ReCl⁻ formation by gas-phase elimination of atomic Cl from ReCl2⁻ was studied in ωB97M-V//ωB97X-D3(BJ) (remark: not checked against measurements), where its dissociation energy at 0 K equals 5.14 eV.